First-principles data

crystal	space group	functional	plasma energy of the free electrons [eV]
La₂Cu₂Sn	#65	r2SCAN, from the optical spectrum	3.63
Sr₄Rh	#64	r2SCAN, from the optical spectrum	2.58